Calculated properties

We ran transition-state theory on r2SCAN+rVV10 on MoO2Cl2 adsorbed on a full inhibitor layer of pivalic acid (bound by tBuCOOH + NH2* → C5H9O2* + NH3; 3.4 per nm²), less one molecule per cell, on amorphous Si3N4 with 4.3 NH2 and 4.3 NH per nm² (1.16 nm² cell, gas at 10 Pa) (remark: not checked against measurements; one patch of a glass that a learned potential made; the slab has a lower form; with estimated vibrations) and found that its log10 of the equilibrium fractional coverage of the molecular (non-dissociated) precursor state at 400 °C, ignoring its reactions is -7.2.
We ran r2SCAN on LiTaO3 (R3c) (LiNbO3-type structure, in uniaxial strain normal to (11-20), lateral lattice held) (remark: not checked against measurements) and found that its ideal strength under uniaxial strain (first maximum of the true stress) is 12.9 GPa, its engineering strain corresponding to the ideal tensile strength is 8.1 % and its ideal strength σ$_{max}$ normalised to the longitudinal elastic modulus is 0.052.
We ran r2SCAN+rVV10 on a freestanding (001)-oriented ZrO$_{2}$ thin film 6 cation layers thick, cut from the ferroelectric orthorhombic Pca2_1 phase (polarization along c, per 27 Å² cell: 2 H$_{2}$O on each side, 1 H⁺ removed from the positive side and added to the negative side) (remark: the same calculation in HSE06 missed its lab check; sensitive to the arrangement of H; the k-mesh can miss a band edge) and found that its IE from the bulk valence band edge (P⁺ face) is 6.04 eV and its ionisation energy I from bulk E$_{v}$ at the surface with negative bound charge is 5.52 eV.
When a free-standing 0.64 nm thick (0001) film of Ru (P63/mmc) (3 atomic layers, with 7.9 O atoms/nm² adsorbed in an ordered layer on the top face) is calculated with RPBE on rescaled r2SCAN geometries (remark: this method missed its lab check on elements' work functions), the average work function of the top and bottom surfaces is 5.11 eV.
When an O atom (bonded to 2 In and 1 Ga; 2.96 Å from the defect) at interstitial H (charge +1; as a hydroxyl; nearest metals Ga at 2.3 Å, Ga at 2.5 Å, In at 2.7 Å, In at 3.1 Å and In at 3.3 Å) in amorphous ternary oxide containing indium and gallium in a mole ratio of 2 to 1 is calculated with r2SCAN (remark: such values missed their lab check; a learned potential made the glass; includes a lasting rearrangement of the glass), the C_Q(¹⁷O) is 5.03 MHz and the quadrupolar asymmetry is 0.30.
When an In atom (neighbours O at 2.02, 2.07, 2.08, 2.15 and 2.25 Å; nearest metal In at 3.12 Å) in amorphous phase of In-Ga-Zn-O with 5:1:3 cation stoichiometry (pristine structure from quench run 2) is calculated with LAK ΔSCF on r2SCAN geometries (remark: not checked against measurements; a learned potential made the glass), the XPS chemical shift ΔE$_{b}$ of the In 3d level relative to its mean in the defect-free film is -0.22 eV.
When a Zn atom (neighbours O at 1.92, 2.02, 2.02 and 2.10 Å; nearest metal Zn at 2.79 Å; 4.15 Å from the defect) at interstitial H (charge 0; as H on metal; nearest metals Zn at 1.7 Å, Ga at 2.4 Å, Zn at 2.5 Å, Ga at 2.8 Å and In at 3.0 Å) in a-InGaZnO$_{4}$ obtained at a quenching rate of 270 K ps⁻¹ is calculated with LAK on r2SCAN geometries (remark: a learned potential made the glass; the structure isn't a minimum in HSE06; the isotropic part lacks core polarization; this form is never the stable one in HSE06), the ⁶⁷Zn isotropic hf coupling is -4.7 MHz, the zinc-67 principal hyperfine parameter A of smallest magnitude is -2.2 MHz, the principal ⁶⁷Zn HFCC (middle in magnitude) is -5.4 MHz and the ⁶⁷Zn HFC tensor principal value of greatest magnitude is -6.5 MHz.
When the reaction AlH(N(CH3)2)* → AlH* + N(CH3)2* on Al-terminated γ-TiAl(110) is calculated with harmonic transition-state theory on optB88-vdW//rev-vdW-DF2 (remark: the same calculation in rev-vdW-DF2 missed its lab check on barriers), the log10(k$_{f}$/s⁻¹) at 200 °C is 5.6, the log10(k$_{f}$/s⁻¹) at 300 °C is 7.0, the log10(k$_{f}$/s⁻¹) at 400 °C is 7.9 and the log10 of the reverse reaction rate per site in s⁻¹ at unit coverages and 300 °C is 8.8.
When the reaction SiH3(NSi2H6) → SiH3* + NSi2H6* (opening one of the surface's Si-Si bonds) on silicon (100) surface, 2×1 dimer reconstruction, with one hydrogen atom on each dimer atom (1.18 nm² supercell, gas pressure 10 Pa) is calculated with transition-state theory on r2SCAN+rVV10 (remark: this method missed its lab check on sticking probabilities; with estimated vibrations), the log10 of the first-order pre-exponential factor for reaction of the adsorbed species in s⁻¹ at 250 °C is 11.0 and the log10 of the first-order rate constant for reaction of the adsorbed species, in s⁻¹, at 250 °C is -7.0.
When one Ar atom on free-standing monolayer h-BN with a divacancy (in its physisorption well) is calculated with HSE06-D3(BJ) on r2SCAN+rVV10 geometries, the calculated E$_{g}$ at Γ (70-atom periodic sheet) is 3.53 eV.
We ran r2SCAN molecular dynamics on the recoil ejection of Cl from the surface of chlorinated monoclinic HfO2(-111), with 2.3 terminal Cl and 6.9 bridging Cl per nm² (kick along the outward normal to the Cl atom, which has 2 Cl-Hf bonds to the surface and lies 0.69 Å below the highest atom, 1.31 nm² cell at 0 K, one trajectory after a recoil of 6.276 eV) and found that its kinetic energy of the chlorine atom's motion normal to the surface at 98.29 fs into the trajectory is 0.96 eV.
When the reaction TaCl5* + Al* → TaCl4* + AlCl* on Al-terminated Al3Ta(110) is calculated with harmonic transition-state theory on RPBE//rev-vdW-DF2 (remark: a lower path, on which other bonds change too, may exist), the 200 °C forward rate constant per site at unit coverages, log10(k/s⁻¹) is 1.7, the 300 °C forward rate constant per site at unit coverages, log10(k/s⁻¹) is 3.7 and the 400 °C forward rate constant per site at unit coverages, log10(k/s⁻¹) is 5.1.
We ran transition-state theory on ωB97M-V//r2SCAN+rVV10 on the reaction O-H* + Hf(MeCp)2Me(OMe) → O-Hf(MeCp)2(OMe)* + CH4 (Hf(MeCp)2Me(OMe) = methoxo(methyl)bis(methylcyclopentadienyl)hafnium) on amorphous Ta$_{2}$O$_{5}$ with 4.7 OH/nm² (1.27 nm² supercell, gas pressure 10 Pa) (remark: r2SCAN+rVV10 missed its lab check on sticking probabilities; one patch of a glass that a learned potential made; the adsorbed molecule has a nearly broken bond; the slab has a lower form) and found that its Arrhenius activation energy of the surface reaction starting from the adsorbed state at 250 °C is 0.63 eV and its log10 of the first-order rate constant for reaction of the adsorbed species, in s⁻¹, at 250 °C is 6.4.
When Al/P co-substituted Hf$_{0.5}$Zr$_{0.5}$O$_{2}$ (monoclinic, P21/c) with cation fractions of 9.38% and 9.38%, respectively (zero pressure, one Hf$_{13}$Zr$_{13}$Al$_{3}$P$_{3}$O$_{64}$ SQS) is calculated with HSE06 (remark: not checked against measurements), the mean optical dielectric constant is 4.10.
When the reaction OH* → H* + O* on Al-terminated RuAl(100) precovered with 20.5 O per nm² (slab cell with a surface area of 1.07 nm²) is calculated with rev-vdW-DF2 (remark: not checked against measurements; the surface itself rearranges; the layer rearranges into a higher form than its reference, and a lower one may exist; an adsorbed state may be short-lived; the layer has a lower arrangement that the search missed; may include a further rebuilding of the surface), the ΔE$_{rxn}$ (species adsorbed separately) is 0.64 eV.
We ran B2GP-PLYP-D3(BJ)//ωB97X-D3(BJ) on the gas-phase dissociative electron attachment e⁻ + Mg(NH2)(NEtMe) → Mg(NH2)⁻ + NEtMe (remark: not checked against measurements) and found that its E$_{th}$ (thermochemical, 0 K) is 2.00 eV.